According to rev-vdW-DF2, InGeS3 (C2/m) (at 1.5 GPa) (remark: doubtful) has a hole effective mass (harmonic mean over directions) of 0.653 m_0.

According to DFT (PBEsol), MnCo₂Al₅ (I4/mmm) has a net magnetic moment μ of 0.23 μB per atom.

According to MACE-MPA-0 (machine-learned potential), V2CrCo9 (P4/mmm) (remark: without LO-TO splitting) has an ω_max(Γ) of 270 1/cm.

At the rVV10 level, TaSe₂ (R3̄m) (fixed TaS₂ cell) shows a second-order elastic constant C33 of 158.3 GPa, a second-order elastic constant C44 of 31.47 GPa and a VRH Poisson's ratio of 0.291.

At the DFT (PBEsol) level, HoSb2O4I (P4/mmm) shows a largest atomic spin magnetic moment of 3.814 μ_B.

At the PET-OMat-S (machine-learned potential) level, Hf₄MgC₂As (P6̄m2) shows a lowest optical phonon frequency at Γ (imaginary shown as negative) of 53.53 1/cm.

At the DFT-LDA level, YZr₂Co₃ (P4/mmm) (remark: doubtful: it includes the strain energy of another functional's geometry) shows an enthalpy of formation of -0.30 eV/atom.

According to DFT (PBEsol), TiIr₄Ge₃ (I4/mmm) has an enthalpy of formation of -0.23 eV/atom.